Calculated properties

When disodium tetrasulfide(112) (I-42d, tetragonal) (terminated by a half layer of Na over Na and S) is calculated with DFT (r2SCAN), the mean specific surface energy is 0.28 J/m², the offset of occupied surface levels above the VB edge is 0.29 eV and the half the trace of the mean surface stress tensor (tensile positive) is 0.0 N/m.
When the (110) surface of EuPt2 (Fd-3m) (ending in Pt over EuPt and, on the other side, ending in EuPt over Pt) is calculated with DFT (r2SCAN), the mean specific surface energy is 1.57 J/m² and the half the trace of the mean surface stress tensor (tensile positive) is 1.1 N/m.